1. Pt4NiCo3Se16 (P1): GGA-PBEsol (remark: doubtful: it includes the strain energy of another functional's geometry) mixing energy relative to CoPtSe4 and NiPtSe4 in the P1 structure -4.292 meV per atom